[DFT-r2SCAN] rhombohedral Y3MoSe6 [R-3] (remark: doubtful: a missing or small moment may come from starting with too little spin, or none): largest atomic spin magnetic moment = 0.001 μ_B
[DFT-HSE06] YScS [P4/nmm]: calculated bandgap = 0.0 eV
[DFT-PBEsol] tetragonal Sc4FeAl3 [P4/mmm], +0.8% isotropic strain within the (001) plane (remark: doubtful): strain energy = 0.803 meV per atom
[r²SCAN+D4] Li3AgAl4O8 [R-3m] (remark: without LO-TO splitting): ω_max(Γ) = 807 cm⁻¹